Simulation summary

With MACE-MPA-0 (machine-learned potential), we obtain for monoclinic Fe₂IrRh₃Pt₃ (Cm, #8) (remark: not the ground state) a shear modulus (Hill average) of 118.0 GPa, a Young's modulus (Hill average) of 306.4 GPa, a highest zone-centre vibration of the computed cell of 204.5 cm⁻¹, an energy of mixing from Fe2Ir4Pt3 and Fe2Rh4Pt3 in the C2/m structure of -7.370 meV/atom, a Poisson's ratio (Hill average) of 0.298 and a longitudinal speed of sound in a polycrystal of 5.157 km/s.
Calculations on orthorhombic ordered Hf₀.₅Ti₀.₅TaSi (Pmc2₁, #26) with MACE-MPA-0 (machine-learned potential) yield a shear modulus (Hill average) of 93.89 GPa, a Young's modulus (Hill average) of 240.0 GPa, a highest zone-centre vibration of the computed cell of 330.5 cm⁻¹, an energy of mixing from TaTiSi and HfTaSi in the P4/mbm structure of 9.300 meV/atom, a Poisson's ratio (Hill average) of 0.278 and a longitudinal speed of sound in a polycrystal of 5.334 km/s.
With PET-OMat-S (machine-learned potential), we obtain for CePd2Al7In (Cm) a shear modulus (Hill average) of 40.98 GPa, a Young's modulus (Hill average) of 106.1 GPa, a highest zone-centre vibration of the computed cell of 339.9 cm⁻¹, an energy of mixing from CePd2Al8 and CePd2In8 in the C2/m structure of 29.16 meV/atom, a Poisson's ratio (Hill average) of 0.295 and a longitudinal speed of sound in a polycrystal of 5.140 km/s.
Calculations on HgCd3S4 (Amm2) with PET-MAD-S 1.6+D3(BJ) (machine-learned potential) yield a shear modulus (Hill average) of 12.73 GPa, a Young's modulus (Hill average) of 35.69 GPa, a Poisson's ratio (Hill average) of 0.402, a longitudinal speed of sound in a polycrystal of 3.765 km/s, a transverse speed of sound in a polycrystal of 1.522 km/s and an elastic Debye temperature of 175.1 K.
With PET-OMAD-S+D3(BJ) (machine-learned potential), we obtain for Cd8Te3Se4S (P3m1) a shear modulus (Hill average) of 12.89 GPa, a Young's modulus (Hill average) of 35.71 GPa, an elastic constant C11 of 69.70 GPa, an elastic constant C12 of 46.70 GPa, an elastic constant C13 of 38.09 GPa and an elastic constant C33 of 82.45 GPa.
Calculations on cubic ordered TaPtAl₀.₂₅In₀.₇₅ (P-43m, #215) with PET-OMat-S (machine-learned potential) yield a shear modulus (Hill average) of 62.92 GPa, a Young's modulus (Hill average) of 167.4 GPa, a highest zone-centre vibration of the computed cell of 292.8 cm⁻¹, an energy of mixing from TaPtAl and TaPtIn in the F-43m structure of 3.844 meV/atom, a Poisson's ratio (Hill average) of 0.331 and a longitudinal speed of sound in a polycrystal of 4.376 km/s.
Calculations on Hf2ZrO (Pnna) with SevenNet-l3i5 (machine-learned potential) yield a shear modulus (Hill average) of 41.33 GPa, a Young's modulus (Hill average) of 111.8 GPa, a Poisson's ratio (Hill average) of 0.353, a longitudinal speed of sound in a polycrystal of 4.134 km/s, a transverse speed of sound in a polycrystal of 1.972 km/s and an elastic Debye temperature of 251.4 K.
With PBEsol, we obtain for TiSiC2 (R3m) a shear modulus (Hill average) of 58.84 GPa, a Young's modulus (Hill average) of 160.1 GPa, an elastic constant C11 of 345.4 GPa, an elastic constant C12 of 116.9 GPa and an elastic constant C13 of 102.8 GPa.
With rev-vdW-DF2, we obtain for monoclinic NiC₂N₂Se₂ (C2/m, #12) a shear modulus (Hill average) of 13.26 GPa, a Young's modulus (Hill average) of 33.94 GPa, a largest spin moment on one atom of 1.223 μB and a Poisson's ratio (Hill average) of 0.280.
Calculations on hexagonal V₄C₂PS (P-6m2, #187) with PET-OMAD-S (machine-learned potential) yield a shear modulus (Hill average) of 138.9 GPa, a Young's modulus (Hill average) of 342.0 GPa, an elastic constant C11 of 370.1 GPa, an elastic constant C12 of 106.0 GPa, an elastic constant C13 of 152.2 GPa and an elastic constant C33 of 351.2 GPa.
Calculations on trigonal SrAl₂Ge₂O₈ (P-3, #147) with rigid-ion Morse (force field) yield a shear modulus (Hill average) of 37.03 GPa, a Young's modulus (Hill average) of 96.17 GPa, an elastic constant C11 of 148.5 GPa, an elastic constant C12 of 70.12 GPa, an elastic constant C13 of 41.29 GPa and an elastic constant C33 of 123.6 GPa.
With MACE-MPA-0 (machine-learned potential), we obtain for triclinic ordered Zn₀.₅Hg₀.₅GePAs (P1, #1) a shear modulus (Hill average) of 25.07 GPa, a Young's modulus (Hill average) of 66.73 GPa, a highest zone-centre vibration of the computed cell of 328.6 cm⁻¹, an energy of mixing from ZnGePAs and HgGePAs in the Cc structure of 1.854 meV/atom, a Poisson's ratio (Hill average) of 0.331 and a longitudinal speed of sound in a polycrystal of 4.212 km/s.
With Stillinger-Weber (force field), we obtain for monoclinic ordered Cd₀.₂₅Zn₀.₁₂₅Hg₀.₆₂₅S₀.₂₅Te₀.₇₅ (Cm, #8) a shear modulus (Hill average) of 17.96 GPa, a Young's modulus (Hill average) of 47.92 GPa, a highest zone-centre vibration of the computed cell of 387.2 cm⁻¹, an energy of mixing from CdHg3STe3 and CdZn3STe3 in the Pmm2 structure of 2.100 meV/atom, a Poisson's ratio (Hill average) of 0.334 and a longitudinal speed of sound in a polycrystal of 3.160 km/s.
Calculations on tetragonal PbSn₄SeTe₄ (I4/mmm, #139) with PBEsol yield a shear modulus (Hill average) of 27.75 GPa, a Young's modulus (Hill average) of 69.83 GPa, an elastic constant C11 of 83.63 GPa, an elastic constant C12 of 56.00 GPa, an elastic constant C13 of 5.36 GPa and an elastic constant C33 of 132.3 GPa.
Calculations on cubic ordered Mn₃Si₀.₇₅Ge₀.₂₅ (Pm-3m, #221) with MACE-MPA-0 (machine-learned potential) yield a shear modulus (Hill average) of 80.01 GPa, a Young's modulus (Hill average) of 203.5 GPa, a highest zone-centre vibration of the computed cell of 317.9 cm⁻¹, an energy of mixing from Mn3Ge and Mn3Si in the Fm-3m structure of 4.126 meV/atom, a Poisson's ratio (Hill average) of 0.272 and a longitudinal speed of sound in a polycrystal of 5.794 km/s.
With SevenNet-0 (machine-learned potential), we obtain for Cs2CuMnCl6 (I4/mmm) a shear modulus (Hill average) of 8.83 GPa, a Young's modulus (Hill average) of 22.31 GPa, an elastic constant C11 of 24.05 GPa, an elastic constant C12 of 10.83 GPa, an elastic constant C13 of 8.21 GPa and an elastic constant C33 of 41.38 GPa.
With MACE-MPA-0 (machine-learned potential), we obtain for monoclinic ScSbO₄ (P2₁/c, #14) a shear modulus (Hill average) of 90.06 GPa, a Young's modulus (Hill average) of 229.1 GPa, a Poisson's ratio (Hill average) of 0.272, a longitudinal speed of sound in a polycrystal of 7.420 km/s, a transverse speed of sound in a polycrystal of 4.153 km/s and an elastic Debye temperature of 597.4 K.
With PBEsol, we obtain for rhombohedral ordered CdS₀.₂Se₀.₂Te₀.₆ (R3m, #160) a shear modulus (Hill average) of 14.51 GPa, a Young's modulus (Hill average) of 39.38 GPa, an elastic constant C11 of 69.19 GPa, an elastic constant C12 of 35.20 GPa, an elastic constant C13 of 32.19 GPa and an elastic constant C33 of 75.16 GPa.
Calculations on monoclinic ordered Mo₀.₅W₀.₅SSe (P2/m, #10) with PET-OMat-S+D3(BJ) (machine-learned potential) yield a shear modulus (Hill average) of 37.23 GPa, a Young's modulus (Hill average) of 92.11 GPa, a highest zone-centre vibration of the computed cell of 426.6 cm⁻¹, an energy of mixing from WSSe and MoSSe in the Pnnm structure of 0.899 meV/atom and a Poisson's ratio (Hill average) of 0.237.
Calculations on HfZrFe2Cu (Cc) with PET-OMat-S (machine-learned potential) yield a shear modulus (Hill average) of 42.99 GPa, a Young's modulus (Hill average) of 117.2 GPa, a highest zone-centre vibration of the computed cell of 274.5 cm⁻¹, an energy of mixing from Zr2Fe2Cu and Hf2Fe2Cu in the C2/c structure of 1.637 meV/atom, a Poisson's ratio (Hill average) of 0.363 and a longitudinal speed of sound in a polycrystal of 4.575 km/s.
Calculations on monoclinic In₂Al₂BAs₂P₃ (Cm, #8) with PET-OMat-S+D3(BJ) (machine-learned potential) yield a shear modulus (Hill average) of 40.95 GPa, a Young's modulus (Hill average) of 104.8 GPa, a highest zone-centre vibration of the computed cell of 683.5 cm⁻¹, an energy of mixing from In2Al2BP5 and In2Al2BAs5 in the Cm structure of -15.47 meV/atom, a Poisson's ratio (Hill average) of 0.280 and a Vickers hardness (empirical estimate) of 6.184 GPa.
With MACE-MPA-0 (machine-learned potential), we obtain for tetragonal ZrNbMn₂ (P4/mmm, #123) a shear modulus (Hill average) of 65.88 GPa, a Young's modulus (Hill average) of 174.8 GPa, an elastic constant C11 of 318.2 GPa, an elastic constant C12 of 97.41 GPa, an elastic constant C13 of 103.4 GPa and an elastic constant C33 of 271.1 GPa.
Calculations on CdHg2Zn2Te5 (I-4m2) with PBEsol yield a shear modulus (Hill average) of 17.16 GPa, a Young's modulus (Hill average) of 45.66 GPa, an elastic constant C11 of 71.86 GPa, an elastic constant C12 of 24.35 GPa, an elastic constant C13 of 37.94 GPa and an elastic constant C33 of 59.51 GPa.
With r²SCAN, we obtain for monoclinic MgAl₂Se₃S (Cm, #8) a shear modulus (Hill average) of 21.59 GPa, a Young's modulus (Hill average) of 55.51 GPa, an energy of mixing from MgAl2Se4 and MgAl2S4 in the I-42m structure of 4.205 meV/atom, a Poisson's ratio (Hill average) of 0.286, a longitudinal speed of sound in a polycrystal of 4.613 km/s and a transverse speed of sound in a polycrystal of 2.526 km/s.